First-principles data

monoclinic InGaZnO4 (P2/m), Li-vacancy pair (Li_Zn–V_O), Ga and Zn ordered in rows, charge +1, on the O site with 1 Zn at 1.98 Å and 3 In at 2.15 to 2.17 Å, atom: In with 5 O at 2.10 to 2.21 Å, 2.4 Å from the defect
functional: PBEsol ΔSCF on r2SCAN geometries
remark: such values missed their lab check, which had only other elements
indium 3d core-electron binding energy minus its value at the same site in the defect-free lattice: 0.69 eV
In 3d core-level binding energy shift relative to the average over In sites in the perfect crystal: 0.67 eV

amorphous In-Ga-Zn oxide (In:Ga:Zn = 10:1:1), metal with a share of the trapped electrons at an O vacancy holding one H (charge -1; with two electrons trapped on metals)
functional: LAK ΔSCF on r2SCAN geometries
remark: not checked against measurements; a learned potential made the glass; without the cell's charged background, about 0.2 eV higher per unit of positive charge; most sites may ionize in a larger cell; some sites include a lasting rearrangement of the glass; most sites are probably less stable than at charge +1
avg. ΔBE(In 3d) (11 In sites, vs. mean In BE of the defect-free film): -0.45 eV
In 3d XPS binding-energy shift from the element's average in the defect-free film (lowest of 11 sites occupied by In): -1.10 eV
In 3d core-level shift (CLS) from the mean In 3d BE of the defect-free film, maximum across the 11 sites that are In: -0.06 eV
average In 3d binding energy shift of the 3 In atoms coordinated by 3 O, with respect to the In average in the defect-free film: -0.49 eV
average In 3d binding energy shift of the 6 In atoms coordinated by 4 O, with respect to the In average in the defect-free film: -0.51 eV

amorphous HfO2 film on amorphous InGaZnO4, In atom (bonded to 5 O at 2.06 to 2.28 Å; 4.1 Å from the defect's centre; 2.5 Å into the amorphous InGaZnO4 from the interface) at an O vacancy with added H (charge +3; 0.2 Å into the amorphous InGaZnO4 from the interface) in a stack
functional: PBEsol ΔSCF on HSE06 geometries
remark: atoms' shifts narrowly missed their lab check; one small model of the interface; includes a wider rearrangement of the stack; atoms move off their sites; the passivant doesn't stay bonded at the defect
ΔE_B(In 3d) relative to the same atom in the defect-free system: 0.19 eV
initial-state part of the defect-induced In 3d BE shift (same atom, with vs. without the defect): 0.15 eV
In 3d ΔBE, final-state part (with defect minus without, same atom): 0.04 eV

amorphous In2O3, In atom (neighbours O at 2.05, 2.15, 2.15, 2.16 and 2.33 Å; nearest metal In at 3.16 Å; 2.83 Å from the defect) at an O vacancy (charge +2; the missing O was bonded to 3 In; nearest metals In at 2.5 Å, In at 2.7 Å, In at 2.8 Å, In at 2.9 Å and In at 3.6 Å)
functional: r2SCAN ΔSCF
remark: not checked against measurements; a learned potential made the glass; without the cell's charged background, about 0.2 eV higher per unit of positive charge
ΔE_B(In 3d) with respect to the pristine-film In average: 0.43 eV

Al2O3/cation-terminated In0.5Ga0.5As(001), In atom (bonded to 3 O at 2.09 to 2.35 Å and 2 As at 2.66 to 2.84 Å; 0.2 Å into the In0.5Ga0.5As from the interface) in a stack
functional: r2SCAN ΔSCF on HSE06 geometries
remark: atoms' shifts narrowly missed their lab check; one small model of the interface; the alloy is an ordered stand-in
ΔBE(In 3d) vs. the In0.5Ga0.5As interior mean: 0.37 eV

amorphous phase of In-Ga-Zn-O with 4:2:3 cation stoichiometry, In atom (with a share of the trapped electrons; neighbours O at 2.18, 2.23, 2.23, 2.24 and 2.41 Å; nearest metal Zn at 2.85 Å; 4.45 Å from the defect) at interstitial H (charge -1; as a hydroxyl; nearest metals Zn at 2.6 Å, In at 2.6 Å, In at 2.7 Å, Ga at 2.8 Å and Ga at 3.1 Å)
functional: HSE06 ΔSCF on r2SCAN geometries
remark: not checked against measurements; a learned potential made the glass; it may ionize in a larger cell; metals trap two of the electrons, and in HSE06 such forms are almost never as stable as charge +1; without the cell's charged background, about 0.2 eV higher per unit of positive charge
ΔE_B(In 3d) with respect to the pristine-film In average: -0.88 eV

amorphous phase of In-Ga-Zn-O with 3:1:1 cation stoichiometry, In atom (neighbours O at 2.12, 2.30, 2.30, 2.35 and 2.35 Å; H at 1.74 Å; nearest metal In at 3.01 Å; 1.74 Å from the defect) at interstitial H (charge -1; as H on metal; nearest metals In at 1.7 Å, In at 2.1 Å, In at 3.1 Å, In at 3.5 Å and Ga at 4.0 Å)
functional: HSE06 ΔSCF on r2SCAN geometries
remark: not checked against measurements; a learned potential made the glass; usually not the lowest form at this charge; includes a lasting rearrangement of the glass; without the cell's charged background, about 0.2 eV higher per unit of positive charge
ΔE_B(In 3d) with respect to the pristine-film In average: -0.01 eV

amorphous phase of In-Ga-Zn-O with 2:1:2 cation stoichiometry, metal with a share of the trapped electrons at an O vacancy (charge 0)
functional: HSE06 ΔSCF on r2SCAN geometries
remark: not checked against measurements; a learned potential made the glass; some sites may ionize in a larger cell
avg. ΔBE(In 3d) (12 In sites, vs. mean In BE of the defect-free film): -0.38 eV
In 3d XPS binding-energy shift from the element's average in the defect-free film (lowest of 12 sites occupied by In): -0.78 eV
In 3d core-level shift (CLS) from the mean In 3d BE of the defect-free film, maximum across the 12 sites that are In: -0.05 eV
site-to-site variation (1σ) in the In 3d core-level shift across the 12 sites where the atom in question is In: 0.27 eV
average In 3d binding energy shift of the 7 In atoms coordinated by 4 O, with respect to the In average in the defect-free film: -0.29 eV
average In 3d binding energy shift of the 3 In atoms coordinated by 5 O, with respect to the In average in the defect-free film: -0.37 eV